formula	space group	method	result
Am2ON	No. 166	r²SCAN	density of states at the Fermi energy 0.62 per eV per atom
Co8FeHf3	No. 160	r²SCAN	formation energy -0.22 eV per atom
Ga4Pt2MgSr	No. 38	r²SCAN	lightness (L*) 81; a* value 2; b* 5; CIELAB chroma C* 5
C15H20N2O	No. 9	r2SCAN+rVV10 shifted to the HSE06 gap	long-wavelength index of refraction 1.72; high-frequency dielectric constant ε_∞ 2.98; 589 nm refractive index 1.77; long-wavelength Δn 0.158; birefringence at a wavelength of 589 nm 0.181; reciprocal dispersive power 22